Computed values

crystal, symmetry, system, functional, remark, result
Rh, "Fm-3m, No. 225", "free-standing (110) nanofilm (thickness 0.4 nm), 3 ML thick", RPBE on rescaled r2SCAN geometries, functionals differ widely on its moments, largest atomic magnetic moment 0.18 μB; lowest atomic magnetic moment (negative if opposed to the largest) 0.13 μB; net sum of the atomic magnetic moments (per 3-atom cell) 0.44 μB
tungsten carbide WC, "P-6m2, No. 187", "free-standing [2-1-10] NW (diameter 0.85 nm), wire stoichiometry W8C8, 16 atoms in the 1D unit cell", PBEsol on rescaled r2SCAN geometries, "functionals differ widely on its moments; its moments gain little, and may vanish with more k-points", largest atomic magnetic moment 0.06 μB; lowest atomic magnetic moment (negative if opposed to the largest) -0.01 μB; net sum of the atomic magnetic moments (per 16-atom cell) 0.09 μB
Os, "P6_3/mmc, No. 194", "free-standing (11-20) nanofilm (thickness 1.1 nm), 8 ML thick", r2SCAN, "the relaxation wasn't fully converged; magnetic here, unlike the bulk, perhaps spuriously; functionals differ widely on its moments", largest atomic magnetic moment 0.48 μB; lowest atomic magnetic moment (negative if opposed to the largest) 0.00 μB; net sum of the atomic magnetic moments (per 16-atom cell) 2.12 μB
Co, "P6_3/mmc, No. 194", "free-standing (0001) nanofilm (thickness 0.79 nm), 4 ML thick", r2SCAN on rescaled PBEsol geometries, a lower magnetic state may have been missed, largest atomic magnetic moment 1.89 μB; lowest atomic magnetic moment (negative if opposed to the largest) 1.82 μB; net sum of the atomic magnetic moments (per 4-atom cell) 7.42 μB
cobalt silicide CoSi, "P2_13, No. 198", "free-standing (100) nanofilm (thickness 0.66 nm), thickness 12 atomic layers, each face terminated by Co and Si and cut 0.87 Å above the subsurface Co/Si layer, ordered N adatoms on the top face only, areal density 5.2 nm⁻²", PBEsol on rescaled r2SCAN geometries, functionals differ widely on its moments, largest atomic magnetic moment 0.33 μB; lowest atomic magnetic moment (negative if opposed to the largest) -0.01 μB; net sum of the atomic magnetic moments (per 13-atom cell) 0.82 μB
Ta, "Im-3m, No. 229", "free-standing [110] NW (diameter 1.09 nm), 24 atoms per unit cell", r2SCAN, "magnetic here, unlike the bulk, perhaps spuriously; functionals differ widely on its moments", largest atomic magnetic moment 0.48 μB; lowest atomic magnetic moment (negative if opposed to the largest) -0.48 μB; net sum of the atomic magnetic moments (per 24-atom cell) 0.00 μB
Nb, Im-3m, "free-standing 1.09 nm diameter [110] nanowire, 24 atoms per repeat", PBEsol on rescaled r2SCAN geometries, functionals differ widely on its moments, largest atomic magnetic moment 0.00 μB
Ru-Al compound RuAl, "Pm-3m, No. 221", "free-standing (110) nanofilm (thickness 0.63 nm), slab of 3 atomic layers, ordered Cl adlayer (7.9 atoms/nm²) on the top surface", r2SCAN, "magnetic here, unlike the bulk, perhaps spuriously; functionals differ widely on its moments", largest atomic magnetic moment 0.34 μB; lowest atomic magnetic moment (negative if opposed to the largest) -0.07 μB; net sum of the atomic magnetic moments (per 7-atom cell) 0.30 μB
Rh-Al compound RhAl, "Pm-3m, No. 221", "free-standing (110) nanofilm (thickness 0.21 nm), number of atomic layers N = 1", RPBE on rescaled r2SCAN geometries, -, largest atomic magnetic moment 0.47 μB; lowest atomic magnetic moment (negative if opposed to the largest) -0.01 μB; net sum of the atomic magnetic moments (per 2-atom cell) 0.46 μB
Ir, "Fm-3m, No. 225", "free-standing [110] NW (diameter 1.24 nm), 23 atoms per unit cell", RPBE on rescaled r2SCAN geometries, "functionals differ widely on its moments; its moments gain little, and may vanish with more k-points", largest atomic magnetic moment 0.00 μB